At the GGA-PBE level, Zr2N2O in P1, no. 1 (-1.5% strain applied along the [001] axis) shows a mean electron effective mass of 1.00 m_e.